Computed values

Zn$_{2}$MgO$_{3}$ (Imm2, #44), 5 GPa by DFT-r2SCAN (remark: doubtful) -> harmonic mean of the directional hole effective masses 0.797 m₀
BaB2S4 (Cc), -1.2% biaxial strain in the (100) plane by RPBE -> harmonic mean of the directional hole effective masses 1.391 m₀
MoAl$_{6}$O$_{12}$ (R-3, #148), under +2.25% shear between [11-20] and [1-100] by DFT (LDA) (remark: doubtful) -> harmonic mean of the directional hole effective masses 0.999 m₀
AlGa$_{3}$Sc$_{3}$N$_{7}$ (Cm, #8) by DFT-r2SCAN -> harmonic mean of the directional hole effective masses 0.475 m₀
ordered ZrBr$_{2.5}$Cl$_{1.5}$ (P1, #1), -1.2% isotropic strain within the (010) plane by PBE+D3(BJ) (remark: doubtful) -> harmonic mean of the directional hole effective masses 1.512 m₀
ordered Si$_{0.5}$Ge$_{0.5}$ (Cm, #8) by DFT-PBE -> harmonic mean of the directional hole effective masses 0.133 m₀
ordered WSe$_{1.75}$S$_{0.25}$ (Cm, #8) by DFT-PBEsol -> harmonic mean of the directional hole effective masses 0.786 m₀
SnPbO$_{2}$, 2D sheet, +0.5% in-plane uniaxial strain perpendicular to the shortest lattice vector by DFT (LDA) -> harmonic mean of the directional hole effective masses 4.326 m₀, energy difference ΔE with respect to the unstrained lattice 0.038 meV atom⁻¹, uniaxial stress (tension positive) 0.063 N/m
α-NaOH (Cmcm), +4.5% biaxial strain in the (001) plane by DFT-PBEsol (remark: doubtful) -> harmonic mean of the directional hole effective masses 1.324 m₀
AlB5N6 (P-62m) by PBE+D3 -> harmonic mean of the directional hole effective masses 0.920 m₀
ordered MgGe$_{0.5}$Si$_{0.5}$P$_{2}$ (I-4, #82), 10 GPa by DFT-PBEsol (remark: doubtful: the gap is so narrow that the bands may be inverted) -> harmonic mean of the directional hole effective masses 1.657 m₀
HgZnCd$_{4}$Te$_{6}$ (Pm, #6), uniaxial [010] strain of +2.25%, laterally clamped by r2SCAN+D3(BJ) -> harmonic mean of the directional hole effective masses 0.185 m₀
ordered Si$_{1.5}$Ge$_{1.5}$N$_{4}$ (R3, #146) by PBE+D3(BJ) (remark: doubtful) -> harmonic mean of the directional hole effective masses 1.530 m₀
ordered SnS$_{1.25}$Se$_{0.75}$ (Cm, #8) by DFT-PBEsol (remark: doubtful) -> harmonic mean of the directional hole effective masses 0.549 m₀
AlInSe$_{3}$ (R-3, #148) by DFT-r2SCAN -> harmonic mean of the directional hole effective masses 0.554 m₀
Ba2GaTaO6 (P4/mmm) by DFT-PBE -> harmonic mean of the directional hole effective masses 1.447 m₀